{"formula": "ordered CdSn0.5Ge0.5As2", "sg": "I-42m", "case": "neutral Cd_Sn, supercell size: 32 atoms", "xc": "HSE06", "density of states within about 0.4 eV of the Fermi energy [states/eV per atom]": 0.261}
{"formula": "HfTe", "sg": "P-6m2", "case": "(11-20) face, t_film = 11.1 Å", "xc": "PBEsol", "γ_surf [J m⁻²]": 1.27}